LaNiAgSi₂ (No. 129), V_Ni[0] defect, 30-atom cell, from the pure elements; N12 (remark: doubtful: it includes the strain energy of another functional's geometry); formation energy: 3.06 eV
Au3In4Sb2 (P3m1), neutral In interstitial, 36-atom cell, from the pure elements; r2SCAN+D4 (remark: doubtful: it includes the strain energy of another functional's geometry); formation energy: 1.46 eV